Simulation summary

Compound; Space group; Method; Remark; Result
cesium lanthanum erbium selenide (Cs₃LaEr₂Se₆); C2/m, no. 12; r2SCAN+rVV10; 4f levels left out; computed energy gap 2.24 eV
intermetallic Sc₆Co₂In; Immm, no. 71; r2SCAN; -; "normalized volume derivative of the magnetic moment, (V/M)(dM/dV) 6.07; bulk modulus (K) 73.6 GPa"
Sc2MnPdC; P4/mmm; r2SCAN + SOC; -; "magnetic anisotropy energy density -0.35 MJ/m³; magnetic anisotropy ΔE -0.17 meV per magnetic atom"
lanthanum iridium gold boride (LaIr₃AuB); P6/mmm, no. 191; r2SCAN; -; "unscreened plasma frequency 4.25 eV; RMS Fermi velocity 4.31 ×10⁵ m/s; ρ_0 × λ 13.2 ×10⁻¹⁶ Ω m²; plasma frequency along the direction where it is lowest 3.49 eV; plasma frequency along the direction where it is highest 5.47 eV; figure of merit ρλ along the optimal transport axis 8.72 ×10⁻¹⁶ Ω m²"
holmium palladium germanide (Ho₃Pd₄Ge₄); Immm, no. 71; r2SCAN; -; "Re(ε) at 633 nm 7.3; imaginary part of the dielectric function at 633 nm 16"
intermetallic Y₁₂GaAl₇; I4/mcm, no. 140; r2SCAN; -; heat of formation -0.44 eV atom⁻¹
intermetallic Ca₃Ni₃Ga; Cmcm, no. 63; r2SCAN; -; "Ni–Ni nearest-neighbor distance 2.40 Å; shortest Ni–Ga distance 2.43 Å; shortest Ca–Ni distance 2.79 Å"
Ti2Co2Ga; Immm; r2SCAN; -; "Bader partial charge averaged over Ti sites 1.32 e; Bader partial charge averaged over Co sites -1.17 e; Bader partial charge averaged over Ga sites -0.29 e"